DFT results

aluminum-doped β-Ga2O3 (C2/m) at a doping level of 6.3×10²⁰ cm⁻³ (1.67% of the gallium sites), neutral impurity under periodic boundary conditions, site surrounded by 6 O, site-symmetry group m (Cs), cell held at the undoped r2SCAN lattice, without spin-orbit coupling
functional: TASK on r2SCAN geometries
remark: the same calculation in HSE06 missed its lab check; another form is close in energy, and other methods may prefer it
theoretical Eg(doped) − Eg(undoped), taken between host-like band edges: 0.010 eV

reduced-density amorphous InGaZnO4 (ρ = 5.24 g cm⁻³), 9 non-hydroxyl O atoms (those within 4 Å of the defect) at interstitial H (charge +1; as a hydroxyl; nearest metals Ga at 2.4 Å, In at 2.6 Å, Zn at 3.2 Å, Zn at 3.4 Å and Ga at 3.8 Å)
functional: DFT (r2SCAN)
remark: not checked against measurements; a learned potential made the glass; the structure isn't a minimum in HSE06; without the cell's charged background, about 0.2 eV higher per unit of positive charge
average defect-induced change in the initial-state O 1s binding energy of the same atoms: 0.18 eV

an O vacancy near the interface of Al2O3 on Al0.25Ga0.75N(0001), 3.0 Å into the amorphous Al2O3 from interface 1, the Ga face, (0001), of Al0.25Ga0.75N against Al2O3, at a site bonded to 4 Al
functional: TASK
remark: one site in one model; a lower structure may be missing; the same calculation in HSE06 missed its lab check
effective correlation energy U for defect charge q = +1: 0.06 eV

breaking of the P-F bond on acid hydrolysis of the [PH(O)2-F]⁻ anion by H3O⁺ in water, extra explicit waters: 3, etchant: 1 M, mechanism: associative
functional: DLPNO-CCSD(T)/CBS//B3LYP-D4 plus ωB97M-V/SMD solvation
remark: this method missed its lab check; probably too high, as the hydronium must stay beside the bond
free energy of the pre-reaction complex with respect to the isolated reactants at 25 °C: 5.5 kJ mol⁻¹
Gibbs free energy difference ΔG at 25 °C of transition state 1 (P-O formation accompanied by H transfer) with respect to the sum of the isolated reactants: 94.6 kJ mol⁻¹
free-energy difference at 25 °C (first intermediate, an adduct, minus separated reactants): 94.0 kJ mol⁻¹
Gibbs free energy of the second intermediate (adduct) relative to the separated reactants at 25 °C: 51.9 kJ mol⁻¹
Gibbs free energy of the third transition state (P–F cleavage with 2 H transfers) relative to the separated reactants at 25 °C: 73.8 kJ mol⁻¹
Gibbs free energy of the product complex relative to the separated reactants at 25 °C: 3.1 kJ mol⁻¹

Ga vacancy near the interface of Al2O3 on GaN(0001), d = 3.4 Å from interface 1 into GaN, (0001) Ga-face of GaN abutting Al2O3, NN: 4 N
functional: DFT (r2SCAN)
remark: one site in one model; a metastable level in HSE06; the same calculation in HSE06 missed its lab check
trap energy ET − EV for the 0/-1 transition, with respect to the GaN valence band: 1.07 eV
trap energy ET − EV for the -1/-2 transition, with respect to the GaN valence band: 1.34 eV

an isolated pair of neutral B and Xe atoms, lowest electronic state found, classical scattering by the repulsive part of the potential, by centre-of-mass energy
functional: scalar-relativistic LDA
remark: not checked against measurements
MTCS at 100 eV: 3.06 Å²
MTCS at 300 eV: 1.62 Å²
MTCS at 1000 eV: 0.731 Å²
MTCS at 3000 eV: 0.305 Å²

B-O bond cleavage in B(OH)F-OSi(OH)3 (a borosilicate glass cluster model) by F⁻ in aqueous solution, 1 M etchant, 3 more waters treated explicitly, associative channel, distinct from the lowest-lying path found
functional: r2SCAN-D4/SMD//B3LYP-D4
remark: this method missed its lab check
activation free energy at 25 °C (largest rise from the reactants or any earlier minimum): 87.9 kJ mol⁻¹

CH3O* → HCHO* + H* on Mo(321)
functional: rev-vdW-DF2
d(C–H) at the transition state for the bond being cleaved: 1.57 Å
magnitude of the imaginary vibrational wavenumber at the saddle point, slab kept rigid: 940 cm-1
net charge on the adsorbate at the saddle point (Bader partitioning): -0.76 e
E_ZPE(TS) − E_ZPE(IS): -0.16 eV

(31-40)-oriented 180° domain wall in GaN with the wurtzite structure, at +5% biaxial strain transverse to the polar axis, IDB* domain wall, kink-to-kink distance 3½ cells, step carried by the kinks already present
functional: LDA on r2SCAN+rVV10 geometries
remark: not checked against measurements
domain wall energy: 280.3 mJ/m²
Peierls barrier of the domain wall per unit area: 109.0 mJ/m²

α-cristobalite SiO2(101) with 2.4 OSiMe3 and 2.4 OH per nm², C atom (in C3H6O; bonded to 3 H and C; one of 2 alike) of reacted acetone (turned into C4H9O (with CH3 from the slab, on Si)), coverage 0.61 per nm²
functional: PBEsol ΔSCF on r2SCAN+rVV10 geometries
remark: its lab check passed, but had no case like this; one of several forms of this termination; other products may be lower
EB(C 1s) (adsorbate-free surface E_vac = 0, calibrated to one experimental line): 289.14 eV

amorphous In-Ga-Zn oxide (In:Ga:Zn = 3:1:2), In atom (bonded to 5 O; to 6 O without the defect; 3.90 Å from the defect) at an O vacancy holding one H (charge +1; as H on metal; the missing O was bonded to 1 In, 1 Ga and 2 Zn; nearest metals Ga at 1.7 Å, In at 2.2 Å, Zn at 2.9 Å, Zn at 3.0 Å and Zn at 3.0 Å)
functional: HSE06 on r2SCAN geometries
remark: such values missed their lab check, which had only other elements; a learned potential made the glass; includes a lasting rearrangement of the glass
¹¹⁵In quadrupolar coupling constant C_Q: -426 MHz

near-interface O vacancy in the nitrided SiO2/4H-SiC system on the polar (0001) and (000-1) faces, 0.6 Å into the amorphous SiO2 from interface 2, the C face, (000-1), of 4H-SiC against nitrided SiO2, at a site bonded to 1 C + 1 Si
functional: hybrid DFT (HSE06)
remark: one site in one model; shallow levels aren't counted
charge state stable throughout the bandgap of 4H-SiC: 0.00 e

the gas-phase dissociation Al(allyl)3 → Al(allyl)2 + allyl
functional: PBE0-D3(BJ)//ωB97X-D3(BJ)
remark: not checked against measurements
D_0: 2.53 eV

pair of neutral H and As atoms in vacuum, lowest-energy electronic solution found, head-on encounter, energy as ECM
functional: scalar-relativistic Hartree-Fock
remark: not checked against measurements
turning-point distance for a collision energy of 1 eV: 1.118 Å
turning-point distance for a collision energy of 3 eV: 1.038 Å
turning-point distance for a collision energy of 10 eV: 0.883 Å
turning-point distance for a collision energy of 30 eV: 0.689 Å
turning-point distance for a collision energy of 100 eV: 0.4562 Å
turning-point distance for a collision energy of 300 eV: 0.2921 Å

reactant complex (RC) for the abstraction IrCl3(g) + CH3(g) → IrCl2(g) + CH3Cl(g), on the quartet potential energy surface
functional: PBE0-D3(BJ)//ωB97X-D3(BJ)
remark: not checked against measurements; strong spin-orbit coupling is left out
enthalpy relative to the separated reactants at 298 K: -183.1 kJ mol⁻¹

α-quartz GeO2 (P3121), interstitial H, charge 0, spin 1/2, about C1 symmetry, nucleus: Ge with 4 O at 1.73 to 1.75 Å, 3.21 Å from the atom with the most spin
functional: DD-PBE0 on HSE06 geometries
remark: this charge is never the stable one; the isotropic part lacks core polarization
⁷³Ge Fermi contact hyperfine interaction: -36.1 MHz
b(⁷³Ge) (hyperfine tensor with A∥ = a + 2b): -1.08 MHz

an isolated pair of neutral Ne and Ti atoms, lowest electronic state found, positive if the Ti end is positive
functional: scalar-relativistic r2SCAN
dipole moment with the atoms 0.9 Å apart: -0.74 D
dipole moment with the atoms 1 Å apart: -1.54 D
dipole moment with the atoms 1.1 Å apart: -1.83 D
dipole moment with the atoms 1.2 Å apart: -1.89 D
dipole moment with the atoms 1.3 Å apart: -1.93 D
dipole moment with the atoms 1.4 Å apart: -2.00 D

clean NiAl(110) surface, surface Al atom (bonded to 6 Ni and 4 Al, and to O of the adsorbate; level with the adsorbate-free surface's top heavy atom; one of 2 alike) beside reacted H2O2 (split into 2 × OH (on Al and Ni)), coverage 1.08 × 10¹⁴ cm⁻²
functional: r2SCAN+rVV10
remark: other products may be lower
distance from Al to its nearest bonded Ni neighbour: 2.43 Å
longest Al–Ni bond length: 2.59 Å
smallest bond length d(Al–Al): 2.83 Å
longest Al–Al bond length: 2.94 Å
surface–adsorbate Al–O bond length: 1.97 Å

clean (010)-oriented NiSi surface (Pnma convention, b shorter than a and c), surface Ni atom (bonded to 4 Si, and to C of the adsorbate; 0.2 Å above the adsorbate-free surface's top heavy atom) beside intact adsorbed Mo(CO)6, coverage 0.89 × 10¹⁴ cm⁻²
functional: RPBE ΔSCF on r2SCAN+rVV10 geometries
remark: its lab check passed, but had no case like this; the thin slab distorts; the surface is metastable, as it has a lower form; its calibration, in a metal, may not carry over; at best metastable, as a reacted form is lower; a bond of the surface opens
Ni 2p3/2 core-electron binding energy (CEBE) from EF on a scale anchored to one measured line: 853.64 eV

1H-WSe2 monolayer, free-standing, with one top-side Se point vacancy and one Sn atom
functional: r2SCAN+rVV10
remark: not checked against measurements; assumes that the spin changes freely
Ea for penetration of the sheet from above, from the landing site: 6.36 eV
out-of-plane diffusion barrier across the sheet from the bottom side, from the landing site: 4.12 eV

a-In–Ga–Zn–O with cation ratio In:Ga:Zn = 2:1:1, O atom (bonded to 2 In, 1 Ga and 1 Zn at 1.82 to 2.26 Å), defect-free, melt-quenched sample 4
functional: r2SCAN with semicore states
remark: such values missed their lab check; a learned potential made the glass
C_Q(¹⁷O): 4.51 MHz

Ga5Ni (I4/mcm), at the r2SCAN equilibrium geometry
functional: LAK + Boltzmann transport with a constant mean free path
remark: not checked against measurements
transverse Lorentz-force magnetoresistance Δρ/ρ (mean over three axes, B × MFP = 100 T nm): 4.2 %
transverse Lorentz-force magnetoresistance Δρ/ρ (mean over three axes, B × MFP = 1000 T nm): 110 %
orbital magnetoresistance with field parallel to current (average of three axes, B times mean free path = 100 T nm): 2.3 %
orbital magnetoresistance with field parallel to current (average of three axes, B times mean free path = 1000 T nm): 34 %

the gas-phase ligand exchange HfF4 + Zn(C2H5)2 → Hf(C2H5)F3 + Zn(C2H5)F
functional: r2SCAN-D4//ωB97X-D3(BJ)
remark: not checked against measurements
ΔH_rxn at 298 K: 99.1 kJ mol⁻¹

second intermediate in the aqueous cleavage of the Si-N bond of Si(NHSiH3)2(OH)-NHSiH3 (a cluster model of silicon nitride) by water (helped by NH4⁺), 3 further explicit waters, etchant at 1 mol/L, associative path; at this point: adduct
functional: ωB97M-V/SMD//B3LYP-D4
Wiberg index of the scissile Si–N bond to the leaving group: 0.34
IAO charge on the central Si atom: 1.76 e
partial charge on the leaving nitrogen from intrinsic atomic orbital analysis: -0.94 e